Calculated properties

amorphous indium-zinc oxide (1:3 In:Zn), O atom (bonded to 4 Zn; to 5 Zn without the defect; 1.77 Å from the defect) at an O vacancy holding two H (charge +2; as one H on metal and a hydroxyl; the missing O was bonded to 2 In and 2 Zn; nearest metals Zn at 1.8 Å, Zn at 2.3 Å, In at 2.5 Å, In at 2.6 Å and Zn at 2.8 Å) by HSE06 on r²SCAN geometries (remark: such values missed their lab check; a learned potential made the glass) => oxygen-17 quadrupolar coupling C_Q -3.38 MHz
low-k organosilicate glass (SiCOH) with a 1:1 CH3:Si ratio (Si22C22O33H66 supercell), one H2O molecule, most stable site in a single supercell, center 2.04 Å from the nearest unperturbed host atom, shortest guest–host distance d(H–O) = 1.90 Å, static by r²SCAN+rVV10 (remark: the glass is a bond-switching model) => harmonic wavenumber ν̃ of the highest-frequency guest mode in a rigid glass matrix 3730 cm-1, 2nd highest harmonic eigenfrequency of the guest with the glass immobilised 3650 cm-1, 3rd largest harmonic wavenumber of the guest species with the host immobilized 1610 cm-1, ω_harm of the guest (4th highest mode, fixed host) 600 cm-1, ω_harm of the guest (5th highest mode, fixed host) 550 cm-1, ω_harm of the guest (6th highest mode, fixed host) 390 cm-1
3C-SiC (space group F-43m, No. 216), aluminum-for-silicon substitution, lowest-energy structure taken separately for each charge by DFT-HSE06 (remark: not checked against measurements) => hydrostatic strain-induced shift in formation energy for charge state q = 0 at ΔV/V = -1.5% 81 meV, hydrostatic strain-induced shift in formation energy for charge state q = 0 at ΔV/V = +1.5% -81 meV, change in defect formation energy at -2% biaxial strain in the (001) plane, most favorable orientation, charge state 0 65 meV, change in defect formation energy at +2% biaxial strain in the (001) plane, most favorable orientation, charge state 0 -198 meV, formation enthalpy change of the defect in charge state 0 with uniaxial loading along [110] to -1% strain, preferred orientation -1 meV, formation enthalpy change of the defect in charge state 0 with uniaxial loading along [110] to +1% strain, preferred orientation -60 meV
clean Si(111)-2×2 with adatoms, band of the Si-H stretch of SiH bonded to four Si (one mode per cell) at the reacting site after the step SiH3CH3(g) → SiH2CH3* + H* (at an adatom and the nearest rest atom (bare Si and bare Si)), A_cell = 1.5 nm² by rev-vdW-DF2 (remark: the product may have lower forms) => average length of the bonds undergoing the stretching vibration 1.512 Å
gaseous Ni(CO)4, name: tetracarbonylnickel by ωB97M-V without VV10//ωB97X-D3(BJ) => μ 0.00 D
gas-phase reaction HfCl4(NH2Me) → HfCl4 + MeNH2 by PBE0-D3(BJ) => Hf-L bond length in the reactant (L = leaving ligand, bound through N) 2.390 Å, total Wiberg-Mayer bond index to the leaving ligand 0.35, reciprocal of the compliance constant of the bond that breaks 93 N/m, net charge on the dissociating ligand in the undissociated reactant from Bader analysis 0.08 e, De to unrelaxed fragments 146 kJ mol⁻¹
aqueous scission of the vanadium–oxygen bond in VO(OH)2-OVO(OH)2 (a molecular model for V2O5) by HF in the presence of H3O⁺, 3 extra explicit H2O, [preassociated etchant] = 1 M, via initial coordination of the entering group to the metal by LC-ωPBE-D3(BJ)/SMD//B3LYP-D4 (remark: this method missed its lab check; the change with temperature is unreliable; the metal has fewer neighbors than in many solids, so may react far more easily than its film; the metal may hold too few waters; ωB97M-V's barriers on metals are below measured ones; forms with a further bridge, which can be much lower, were left out) => log10 of the Eyring rate constant per bond (s⁻¹) at 80 °C and 1 M preassociated etchant 4.3
interstitial H in amorphous In-Ga-Zn oxide (In:Ga:Zn = 1:1:2), 162-atom sample no. 4, Fermi level at the conduction band minimum, against ½H2 by HISS (remark: a learned potential made the glass; not checked against measurements; includes a lasting rearrangement of the glass) => most-stable-site formation energy (charge -1, OH plus two adjacent trapped electrons) -0.69 eV
O⁻ formation from gaseous IrOCl4 by electron-induced ion-pair dissociation, leaving IrCl4⁺ by B2GP-PLYP-D3(BJ)//ωB97X-D3(BJ) (remark: not checked against measurements) => thermodynamic energy threshold E_thr at 0 K 11.03 eV
the gas-phase dissociation Si(NHtBu)⁺ → Si + NHtBu⁺ (rearranged) by ωB97M-V//ωB97X-D3(BJ) (remark: not checked against measurements) => dissociation energy D_0 3.07 eV
non-crystalline In–Ga–Zn oxide with [In]:[Ga]:[Zn] = 1:3:6, Ga atom (bonded to 4 O at 1.80 to 1.91 Å), non-defective cell, melt-quench realization 1 by r²SCAN with semicore states (remark: such values missed their lab check; a learned potential made the glass) => C_Q(⁷¹Ga) 17.6 MHz
Ru (space group Fm-3m, No. 225), O interstitial at the (111) ISF by r²SCAN (VASP) => Bader charge on O at the most stable fault site -0.9 e, distance from O to its nearest Ru neighbour at the most energetically favourable site in the fault 1.921 Å, QTAIM charge of O at a site remote from the fault -1.0 e, smallest oxygen–ruthenium separation well away from the fault 2.058 Å, relaxation volume Ω_rel in the bulk-like region distant from the fault 8.9 Å³
gas-phase dissociative electron attachment e⁻ + Mo(O)EtCl → Mo(O)Et + Cl⁻ by r²SCAN-D4//ωB97X-D3(BJ) (remark: not checked against measurements; a ground state's spin is unsure) => thermodynamic energy threshold E_thr at 0 K 0.99 eV
gaseous YHEt2, name: diethylhydridoyttrium by binary-encounter-Bethe (BEB) theory on Hartree-Fock orbitals with an ωB97M-V threshold (remark: not checked against measurements; Hartree-Fock's electronic state may differ from DFT's) => total electron ionization (EI) cross-section maximum 17.1 Å², electron energy at the peak of the ionisation cross section 68 eV
amorphous indium-gallium oxide (3:1 In:Ga), O atom (bonded to 2 In and 2 Ga; 3.33 Å from the defect) at an O vacancy (charge 0; the missing O was bonded to 3 In and 1 Ga; nearest metals Ga at 1.5 Å, In at 1.8 Å, In at 2.4 Å, In at 3.3 Å and Ga at 3.3 Å) by DFT-r2SCAN (remark: not checked against measurements; a learned potential made the glass; with the core hole its sign may differ) => O 1s XPS binding energy shift (initial-state approximation) referenced to the mean of all O sites in the defect-free film 0.46 eV, initial-state chemical shift of the O 1s XPS binding energy from the same atom's defect-free value -0.26 eV
second intermediate formed during Si–N scission of SiF3-NHSiH3 (Si3N4 cluster model) by aqueous HCl, 3 further explicit waters, etchant at 1 mol/L, its parts already together, associative path; at this point: adduct by ωB97M-V/SMD//B3LYP-D4 => Wiberg bond index of the Si–N bond to the leaving group 0.46, IAO charge on the central Si atom 2.02 e, leaving-nitrogen IAO charge -0.95 e, Wiberg bond order of the new Si–O bond 0.68
monoclinic HfO2 (space group P21/c), Mo on Hf's site, charge +2 by DFT-HSE06 => shortest Mo–O interatomic distance 1.81 Å, radial force constant of the shortest Mo–O pair 16.9 eV/Å², d(Mo–O) for the 2nd closest O atom 1.86 Å, bond-stretching force constant between molybdenum and its 2nd closest oxygen atom 11.0 eV/Å², Mo–O distance (3rd nearest O atom) 1.94 Å, Mo–O stretching force constant for the 3rd nearest O atom 7.4 eV/Å²
amorphous In-Ga-Zn oxide (In:Ga:Zn = 5:1:3), In atom (bonded to 6 O; 2.73 Å from the defect) at interstitial H (charge -1; as a hydroxyl; nearest metals Zn at 2.4 Å, In at 2.6 Å, In at 2.7 Å, In at 2.7 Å and In at 2.8 Å) by DFT-r2SCAN (remark: such values missed their lab check, which had only other elements; a learned potential made the glass; it may ionize in a larger cell; metals trap two of the electrons, and in HSE06 such forms are almost never as stable as charge +1; the sign means little, as η is near 1) => quadrupole coupling constant C_Q of ¹¹⁵In -176 MHz, electric field gradient asymmetry parameter 0.91
gaseous InH(NEt2)⁻, anion of: (diethylamido)hydridoindium by ωB97M-V//ωB97X-D3(BJ) => multiplicity of the most stable spin state 1
amorphous SiO2 with 4.1 OH per 100 Å² of surface, reaction [C2H5O]* + MoO2Cl2 → Cl* + [C2H5O]MoO2Cl at a full inhibitor layer of ethanol (bound by EtOH + OH* → C2H5O* + H2O; 3.4 per nm²), supercell area 1.45 nm², p_gas = 10 Pa by transition-state theory on ωB97M-V//r²SCAN+rVV10 (remark: not checked against measurements; an unconfirmed saddle; one patch of a glass that a learned potential made; the slab has a lower form; with estimated vibrations) => base-10 logarithm of the per-site net rate in s⁻¹ at 250 °C, assuming no competing reactions -6.2, base-10 logarithm of the per-site net rate in s⁻¹ at 400 °C, assuming no competing reactions -5.0, base-10 logarithm of the per-site net rate in s⁻¹ at 550 °C, assuming no competing reactions -4.2
single Ta adatom on a free-standing pristine 1T-ZrS2 monolayer, adsorption configuration, supercell of 48 atoms excluding the adatom by r²SCAN+rVV10 => ε_HOMO relative to E_vac on the atom's side -5.39 eV, lowest unoccupied level relative to vacuum on the atom side -5.06 eV
reaction Rh(chd)* + O* → Rh(cyclo[CH2CHCHCHCHCH])* + OH* on Rh(211), chd: 1,3-cyclohexadiene by harmonic transition-state theory on RPBE//rev-vdW-DF2 => log10(kf/s⁻¹) at 200 °C, per site at unit coverages 2.8, log10(kf/s⁻¹) at 300 °C, per site at unit coverages 4.7, log10(kf/s⁻¹) at 400 °C, per site at unit coverages 6.0, log10 of the backward rate constant in site⁻¹ s⁻¹ at 300 °C and unit coverages 1.0
MoN (space group Pnma, No. 62), cobalt diffusing by the vacancy mechanism, replacing molybdenum, paired with a molybdenum vacancy, with b < c < a by PBEsol on r²SCAN geometries (remark: not checked against measurements; the perfect host can distort, which makes this less sure; activation energies built on it missed their lab check) => Em along [010] 2.27 eV, upper-bound migration barrier for diffusion in the (100) plane 2.83 eV, highest saddle-point energy for solute jumps, relative to the most stable solute–vacancy pair 0.95 eV
non-crystalline In–Ga–Zn oxide with [In]:[Ga]:[Zn] = 3:1:2, In atom (neighbours O at 2.10, 2.11, 2.14, 2.19 and 2.33 Å; nearest metal Zn at 2.90 Å; 1.91 Å from the defect) at an O vacancy (charge +1; the missing O was bonded to 2 In, 1 Ga and 1 Zn; nearest metals In at 1.7 Å, In at 1.9 Å, Ga at 2.2 Å, Zn at 3.0 Å and Ga at 3.4 Å) by HSE06 on r²SCAN geometries (remark: a learned potential made the glass; it may ionize in a larger cell; this form is never the stable one in HSE06) => s-orbital spin population in the atom's PAW sphere 0.037 electrons, p-projected spin density integrated over the atomic PAW sphere 0.037 electrons, on-site d spin population (PAW sphere) 0.011 electrons